Calculated properties

compound, space group, system, method, remark, result, experiment
CN2NbTi2, Immm, "(0 0 1) surface, 9.1 Å thick layer", PBEsol, -, specific surface energy 2.68 J m-2, -
AlGaInS2Te2, Pm, -, PET-OMat-S (machine-learned potential), -, incompressibility 23 GPa, -
chromium phosphorus tetrasulfide, C2/m, "freestanding sheet, 1-layer", LDA, -, hole conductivity effective mass (directional harmonic mean) 0.960 m₀; maximum site-projected spin moment 2.897 μB, -
2H-tantalum disulphide, -, "freestanding sheet, 4 ML", PBE+D3(BJ), -, average nearest-neighbor distance ⟨dNN⟩ 2.467 angstrom; vertical height h between the lowest and highest atoms 20.75 angstrom; mean interlayer distance 5.868 angstrom, -
InSb, Pa-3, "(001) surface, 7.9 Å film", PBE, -, electron affinity χ 3.91 eV, InSb (phase not stated): electron affinity 4.59 eV (77 K)
Hg3STe2, P3m1, "mercury-site cadmium (next to 4 Te), 1 out of 12", r2SCAN, -, substitution energy E_sub -0.71 eV, -
nickel monoaluminide, C2/m, "(1 0 0) surface, 21.4 Å thick layer", r2SCAN, -, specific surface energy 2.13 J m-2, -
Sb2Se2Te, R-3m, "antimony-site germanium, biaxially strained by +3% in the ordered crystal's own (0001) plane, 1 out of 14", r2SCAN, -, calculated largest gap near EF 0.373 eV; calculated HOMO-LUMO gap 0.000 eV, -
CHf5N2P2, Cm, -, r2SCAN, -, ρ 11.55 g cm⁻³; average nearest-neighbor distance ⟨dNN⟩ 2.281 angstrom; a-axis lattice constant 10.71 angstrom; unit-cell edge length b 4.897 angstrom; lattice parameter c 7.594 angstrom; β (conventional cell) 134.2 deg, -
rock-salt hafnium(IV) carbide, -, "(0 0 1) surface, 4.7 Å thick layer", PBE, -, average nearest-neighbor distance ⟨dNN⟩ 2.208 angstrom; vertical distance between the film's topmost and bottommost nuclei 2.236 angstrom; shortest interatomic distance 2.208 angstrom, -
BiSbTe3, P21/m, -, LDA, doubtful: it includes the strain energy of another functional's geometry, E_f -0.16 eV atom⁻¹, -
CSc2Se, R3m, "(11-20) surface, 9.5 Å thick layer", PBE0, -, calculated energy gap 2.18 eV, -
Al2GaO6Sc, R3, -, PBEsol, -, E_f -2.94 eV atom⁻¹, -
iron monoboride, -, "(001)-oriented film, approx. thickness 7 Å, Al instead of the outermost B", PBEsol, -, electronic density of states near the Fermi level (within about 0.2 eV) 0.672 states/eV per atom; spin polarisation in the vicinity of the Fermi level -41.84 %; maximum site-projected spin moment 1.680 μB, -
GaSe3Y, P3m1, "freestanding sheet, 2 ML", LDA, doubtful, electron work function 6.66 eV, -
ordered Zr0.5Ti0.5O2, I-4m2, "neutral vacant zirconium site, 30-atom supercell at +1.6% (001) epitaxial strain", PBE, -, net spin magnetisation per cell 4.001 μB, -